First-principles data

HSE06 run on diamond cubic Si (Fd-3m), Ga on Si's site next to interstitial Fe, charge 0, spin 3/2, about C3v symmetry, nucleus: Si with 3 Si at 2.35 to 2.39 Å, 1 Ga at 2.44 Å and 1 Fe at 2.69 Å, 2.69 Å from the atom with the most spin, mean of 3 alike finished: Voronoi atomic spin population ρ = 0.015 electrons, site-projected net spin of s character (PAW sphere) = 0.003 electrons, p-orbital spin population in the atom's PAW sphere = 0.005 electrons, d-projected spin magnetization within the atom's PAW sphere = 0.001 electrons
HSE06 run on m-HfO2, La replacing Hf, charge 0, spin 1/2, about C1 symmetry, nucleus: Hf with 7 O at 2.02 to 2.46 Å, 2.04 Å from the atom with the most spin finished: Voronoi atomic spin population ρ = -0.014 electrons, site-projected net spin of s character (PAW sphere) = -0.001 electrons, p-orbital spin population in the atom's PAW sphere = -0.001 electrons, d-projected spin magnetization within the atom's PAW sphere = -0.014 electrons